First-principles data

Task: estimate the r2SCAN+U+rVV10 result for brannerite-type zinc metavanadate.
Answer: enthalpy of formation -2.19 eV per atom

Q: What does DD-r2SCANH with spin-orbit coupling give for Y2TaO4(PO4) (I-4m2)?
A: The energy by which the lowest direct gap exceeds the band gap with the DD-r2SCANH functional is 0.00 eV.